Calculated properties

TlInF3(010) surface (space group C2/m), 4.4 Å film / HSE06 / ionization energy: 7.2 eV
ZrSe2I2 (space group C2/m), isolated sheet, 1 layer / LDA / ionization energy: 6.0 eV
Sr4Se3Te (space group I4/mmm) / GGA-PBEsol / harmonic mean of the directional hole effective masses: 0.384 m_0 / G_VRH: 26.82 GPa / Young's modulus (Voigt–Reuss–Hill average): 66.53 GPa / second-order elastic constant C11: 100.4 GPa / second-order elastic constant C12: 13.30 GPa / second-order elastic constant C13: 13.70 GPa
CdSnP2 chalcopyrite, Mn replacing Cd, 1 in 8 / HSE06 (remark: doubtful: it includes the strain energy of another functional's geometry) / substitution energy: -0.5 eV
Sr2P(11-20) surface (space group R-3m), 8.9 Å film / r2SCAN+rVV10 / vacuum work function: 2.5 eV
Mn6B2Si (space group Immm), neutral B-site vacancy (10-fold site), 36-atom cell / r²SCAN / mean radial shift ⟨Δr⟩ of the defect's first neighbours (negative if inward): -0.038 Å / largest atomic shift in the host crystal: 0.163 Å
LiLa2SbO6 (space group P21/c), (010) surface, 11.5 Å film / GGA-PBEsol / electron affinity χ: 3.4 eV
Sc3ZnAl2 (space group P4/mmm), (110) surface, 4.6 Å film / HSE06 (remark: doubtful: the cells may differ in a second way, such as a distortion that only some of them made, so their differences needn't come from the stated change) / vacuum work function: 3.4 eV